Mn5Co intermetallic in P-62m, no. 189; GGA-PBEsol; formation energy per atom: -0.06 eV per atom
Ga3NAsSb(010) in Imm2, no. 44, 7.8 Å slab; DFT-LDA (remark: doubtful: it includes the strain energy of another functional's geometry); γ_surf: 0.46 J m⁻²
TaWMo2 intermetallic in P4/mmm, no. 123, neutral Ta on the W site, calculated in a cell of 32 atoms; r2SCAN+D3(BJ)-ATM; near-Fermi-level density of states (DOS, window half-width ≈ 0.4 eV): 0.460 states/eV per atom
FePt intermetallic in C2/m, no. 12, (100) surface, 8.6 Å slab; GGA-PBEsol; γ_surf: 2.03 J m⁻²